DFT results

Compound, Space group, Theory, Remark, Theoretical density [g/cm^3]
monoclinic Zr₄CS, "C2/m, monoclinic", DFT (r2SCAN), elastically unstable, 5.98
orthorhombic CrPd₄Pt, "Pmmm, orthorhombic", DFT (r2SCAN), -, 12.6
Ba2CaSi2O6, R-3m, DFT (r2SCAN), -, 4.28
tetragonal LaMg₂AuIn, "I4mm, tetragonal", DFT (r2SCAN), elastically unstable, 6.65